Calculated properties

* triclinic Y2Sc2Ag3Hg5 (space group #1): PET-OMat-S (machine-learned potential) E_form -0.3 eV per atom
* orthorhombic BeZn2S3 (010) (space group #44), 16.5 Å film: LDA electron affinity 3.5 eV
* Li2YBiTe4 (space group P2/m): HSE06 calculated maximum bandgap in the neighbourhood of the Fermi energy 1.794 eV, calculated energy gap between occupied and unoccupied states 1.794 eV
* orthorhombic ordered Zr2Al0.25In0.75 (space group #44): r²SCAN+SOC (remark: doubtful: it includes the strain energy of another functional's geometry) E_form -0.4 eV per atom
* trigonal Sn2Pt3S3Se7 (space group #156), Pt_i^0 center, 45-atom cell: mBEEF (remark: doubtful: the cells may differ in a second way, such as a distortion that only some of them made, so their differences needn't come from the stated change) density of electronic states g(E) within roughly 0.4 eV on either side of the Fermi level 0.175 states/eV per atom
* monoclinic Ni6AuZn5 (space group #10): r²SCAN+rVV10 V/N 12 Å³ per atom
* orthorhombic IrIn3 (100) (space group #62), 11.2 Å film: r²SCAN+D3(BJ)-ATM E_vac − EF 4.4 eV
* monoclinic Sc4FeBi (space group #15): PBEsol density of electronic states g(E) within roughly 0.4 eV on either side of the Fermi level 0.924 states/eV per atom
* tetragonal Sc6RuCo (space group #139), V_Sc^0 center (4-fold site), 32-atom cell: vdW-DF2 (remark: doubtful) net magnetic moment of the simulation cell (spin only) 0.025 μB
* monoclinic GaAl2PAs2 (space group #12): HSE06 density of electronic states g(E) within roughly 0.4 eV on either side of the Fermi level 0.309 states/eV per atom
* orthorhombic CuPdBiSe3 (010) (space group #19), 11.9 Å film: optB88-vdW electron affinity 5.1 eV
* orthorhombic Mg4La2PtCu (space group #38): r2SCAN V/N 23 Å³ per atom
* orthorhombic Ta3Nb3W4Mo4 (space group #65): HSE06 E_form -0.1 eV per atom
* ZrTiTaGe2 (space group Cmmm): PET-OMat-S (machine-learned potential) S-wave velocity of the polycrystalline material 3.141 km s⁻¹, Debye characteristic temperature from elastic data 400.1 K
* trigonal CuSnSb (space group #156), V_Sb^0 center, 27-atom cell: r²SCAN+SOC density of electronic states g(E) within roughly 0.4 eV on either side of the Fermi level 0.375 states/eV per atom
* monoclinic NbW3S7Se (space group #8), Cl_S center (site 4 of 7), 1 in 14: HSE06+D3(BJ) density of electronic states g(E) within roughly 0.4 eV on either side of the Fermi level 0.139 states/eV per atom